Simulation summary

According to r2SCAN ΔSCF on r2SCAN+rVV10 geometries, a surface Hf atom (bonded to 6 O; 1.7 Å below the adsorbate-free surface's top heavy atom) beside reacted Hf(NMe2)4 (turned into C8H25HfN4 (with H from the slab, on N and O)) on HfO<sub>2</sub>(001) (monoclinic, aminated, 3.8 bridging NH<sub>2</sub> + 3.8 bridging OH per nm²) (θ = 0.95 nm⁻²) (remark: its lab check passed, but had no case like this; the surface is metastable, as it has a lower form; other products may be lower; less sure for a transition metal in a compound) has a ΔBE(Hf 4f7/2) vs. the substrate peak of -0.44 eV, a Hf 4f7/2 initial-state shift vs. the substrate line of -0.54 eV and a Hf 4f7/2 final-state shift vs. the substrate line of 0.10 eV.